DFT-r2SCAN predicts that triclinic Na$_2$Ni$_2$ZrS$_4$ (P$\bar{1}$) has a zz component of the Na electric-field-gradient tensor in its principal axis system of -0.41 ×10²¹ V/m², a Na quadrupolar asymmetry parameter η$_Q$ of 0.43, a Na quadrupolar coupling constant C$_Q$ (absolute value) of 1.04 MHz, a highest NQR transition frequency for Na of 0.534 MHz, a zz component of the Ni electric-field-gradient tensor in its principal axis system of 6.80 ×10²¹ V/m² and a Ni quadrupolar asymmetry parameter η$_Q$ of 0.08.

r²SCAN+rVV10 predicts that monoclinic Cs$_3$Ca$_2$CuCl$_9$ (C2/m) has a Cu–Cl nearest-neighbor distance of 2.28 Å, a Ca–Cl nearest-neighbor distance of 2.65 Å and a Cs–Cl nearest-neighbor distance of 3.60 Å.

DFT-HSE06 predicts that tetragonal RbCu$_2$F$_4$ (I4$_1$/a) has a theoretical band gap in one spin channel of 3.99 eV.

r²SCAN+rVV10 shifted to the HSE06 gap gives trigonal UZr$_2$Se$_6$ (P$\bar{3}$1m) a long-wavelength refractive index of 2.90, an ε$_{inf}$ of 8.43, a real refractive index (589 nm) of 3.57, a Δn(λ → ∞) of 0.620, a birefringence Δn at 589 nm of 1.379 and a direct absorption onset at α = 1 μm⁻¹ of 1.80 eV.

DFT-r2SCAN predicts that Pt3B (Imm2) has an average QTAIM charge of Pt of -0.19 e and an average QTAIM charge of B of 0.57 e.

r²SCAN+rVV10 predicts that monoclinic RbNI (P2$_1$/c) has a hull distance of 49 meV per atom, a crystal binding energy relative to isolated atoms of 3.47 eV atom⁻¹, a ρ of 2.78 g/cc and a heat of formation with spin-orbit effects included of -1.098 eV atom⁻¹.

r²SCAN+U+rVV10 gives trigonal (NH$_4$)$_2$CrF$_5$·6H$_2$O (P$\bar{3}$c1) a ΔH$_f$ of -1.28 eV atom⁻¹.

DFT-r2SCAN gives orthorhombic Ba$_2$VSe$_3$F$_2$ (Pnma) a net magnetization of 0.059 T.